First-principles data

Calculations on PbCd3S4 in Pm, no. 6 with LAK yield a formation energy of -0.83 eV per atom.
With PBEsol, we obtain for ScPtAlGe in Cmcm, no. 63 a formation energy of -0.88 eV per atom.
Calculations on V4ZrS10 in P-3m1, no. 164 with rev-vdW-DF2 yield a formation energy of -1.10 eV per atom.
With GAM, we obtain for BaLi2Pd in Cmcm, no. 63 (remark: doubtful: it includes the strain energy of another functional's geometry) a formation energy of -0.15 eV per atom.
With TM, we obtain for La2Mn2CSi2 in C2/m (remark: doubtful: it includes the strain energy of another functional's geometry) a formation energy of -0.56 eV per atom.
Calculations on Fe2Co3Ge in P-3m1 with SevenNet-l3i5 (machine-learned potential) yield a formation energy of -0.18 eV per atom.
Calculations on TiCo2CuAlGa in Pmm2, no. 25 (50% unlike-species pairs, Pmm2 ordering) with r2SCAN yield a formation energy of -0.30 eV per atom.
Calculations on BiSbSeTe2 in R3m, no. 160 with SCAN+rVV10 yield a formation energy of -0.18 eV per atom.